Within r2SCAN-D4/SMD//B3LYP-D4, peroxyacetic acid oxidation of the Ge-Ge bond in GeH(SiH₃)₂-GeH₃, a cluster model of SiGe, in water (3 further explicit waters, etchant at 1 mol/L, one-step oxidation) (remark: this method missed its lab check; the change with temperature is unreliable; B3LYP-D4 and ωB97M-V disagree, so the saddle may be misplaced; ωB97M-V's barriers for Ge and SiGe are far above those from measured etch rates) is found to have a log₁₀(k_TST/s⁻¹) per bond (80 °C, [etchant] = 1 M) of -2.3.
An O atom (bonded to 1 In, 1 Ga and 1 Zn; 3.33 Å from the defect) at an O vacancy holding one H (charge -1; as H on metal; the missing O was bonded to 1 In, 1 Ga and 2 Zn; nearest metals In at 1.7 Å, Zn at 2.1 Å, Zn at 2.2 Å, Ga at 2.6 Å and Ga at 3.5 Å) in amorphous In-Ga-Zn oxide (In:Ga:Zn = 1:1:2) was studied in DFT-r2SCAN (remark: not checked against measurements; a learned potential made the glass; metals trap two of the electrons, and in HSE06 such forms are almost never as stable as charge +1; without the cell's charged background, about 0.2 eV higher per unit of positive charge; with the core hole its sign may differ), where its initial-state ΔBE(O 1s) vs. the O mean in the defect-free film equals -0.28 eV and its change in the atom's initial-state O 1s binding energy on introducing the defect equals -0.02 eV.
Within B2GP-PLYP-D3(BJ)//ωB97X-D3(BJ), the gas-phase dissociative ionization e⁻ + GeH3(hmds) → GeH2(hmds)⁺ + H + 2 e⁻ (hmds: bis(trimethylsilyl)amido) (remark: not checked against measurements) is found to have a thermochemical threshold at 0 K of 9.57 eV.
Mg on Ga's site next to a vacancy of Ga in beta-Ga2O3 in C2/m (on the Ga site with 4 O neighbours at a mean 1.84 Å and the Ga site with 6 O neighbours at a mean 2.00 Å, net spin 2 μB at charge -2 and 1 μB at charge -3, in a metastable form at charge -2) was studied in HSE06 + one-dimensional multiphonon theory (remark: the pair isn't bound at some charges; an unsure charge correction; the carrier changes its orbital on the way; its two charges lie on unlike sites; from an extrapolated curve; other routes probably dominate; depends on where the coupling is taken; such values missed their lab check badly, and real capture can be far faster), where its σ_n (direct multiphonon, 300 K, q = -2) equals 1.7e-23 cm², its σ_n (direct multiphonon, 450 K, q = -2) equals 9e-23 cm², its nonradiative electron capture coefficient at room temperature, direct multiphonon emission, for a center initially in charge state -2 equals 3.7e-16 cm³/s and its E_σ for electron capture near 300 K, initial charge state q = -2 equals 0.11 eV.
the reaction CH3C(CH)N* → CH2C(CH)N* + H* on Co/Si-terminated CoSi2(110) was studied in rev-vdW-DF2 (remark: this method missed its lab check), where its activation energy from the adsorbed reactant equals 0.98 eV.
Within DFT-r2SCAN, an O atom (neighbours Ga at 1.84 Å (which has 4 O), Ga at 1.87 Å (4 O), Ga at 1.95 Å (5 O)) in a-Ga-Zn-O (cation ratio Ga:Zn = 2:1) (defect-free, quenched sample 4) (remark: not checked against measurements; a learned potential made the glass) is found to have an initial-state ΔBE(O 1s) vs. the O mean in the defect-free film of 0.08 eV.
A C atom (bonded to H and 2 C, and to Mo of the surface; C-C 1.44 to 1.45 Å, C-surface Mo 2.61 Å) of intact adsorbed NiCp2 on bare Mo(110) (coverage 0.89 per nm²) was studied in RPBE ΔSCF on r2SCAN+rVV10 geometries (remark: not checked against measurements; partly dissociated, with a bond stretched by over 18%; at best metastable, as a reacted form is lower), where its XPS chemical shift of C 1s vs. C bonded to 4 H in CH₄(g) (adsorbate-free surface work function added) equals -1.94 eV.
Within DD-PBE0 on HSE06 geometries, Au on Si's site in 3C-SiC in F-43m (3C polytype, charge -2, spin 1/2, about Cs symmetry, nucleus: Au with 4 C at 2.14 to 2.15 Å, part of the defect, 2.14 Å from the atom with the most spin) (remark: transition-metal guests' couplings missed their lab check; the orbital term is left out, and may be large) is found to have an isotropic part of the ¹⁹⁷Au hyperfine tensor of -56.7 MHz and a dipolar part T of the ¹⁹⁷Au hyperfine coupling (A∥ = a_iso + 2T) of 19.2 MHz.
The band of the antisymmetric C-H stretch of CH3 bonded to N (the lower in wavenumber of 2 such; 3 modes per cell) at the reacting site after the step O-SiMe3* + Sn(NMe2)4 → O-Sn(NMe2)3* + SiMe3(NMe2) (earlier: SiMe3(NMe2) binds at O-H and loses NMe2 as HNMe2) on α-cristobalite SiO2(101) with 4.9 single silanols per nm² (1.6 nm² cell) was studied in r2SCAN+rVV10 (remark: such values missed their lab check in r2SCAN+rVV10; the product may have lower forms), where its lowest harmonic frequency in the band equals 3024 cm⁻¹, its highest harmonic frequency in the band equals 3058 cm⁻¹, its ω_harm for an E-field along the surface normal equals 3029 cm⁻¹ and its harmonic frequency ω as probed by a surface-parallel IR field equals 3035 cm⁻¹.
initially unpassivated tungsten (110) surface with sulfur adsorbed to an areal density of 3.5 atoms/nm² (0.85 nm² cell) was studied in r2SCAN+rVV10 (remark: from a provisional projection), where its bond-averaged S-W ICOHP for added S atoms with W coordination number 4 equals -2.70 eV and its ⟨ICOBI⟩(S–W), added S, CN_W = 4 equals 0.43.
Ni adsorbed on free-standing single-layer 2H-MoS₂ with 2% biaxial compressive strain was studied in rev-vdW-DF2 (remark: not checked against measurements), where its E_f(q = 0), μ_Ni = μ(fcc Ni) equals 1.53 eV.
Ca+Mo co-substituted HfO₂ with the tetragonal P42/nmc structure (cation-site fractions: 3.12% Ca, 3.12% Mo) (stress-free, one quasi-random Hf30CaMoO64 cell) was studied in DFT (LDA) (remark: not checked against measurements), where its short lattice constant of the pseudocubic cell equals 5.011 angstrom, its middle pseudocubic lattice parameter equals 5.024 angstrom and its largest pseudocubic lattice parameter equals 5.104 angstrom.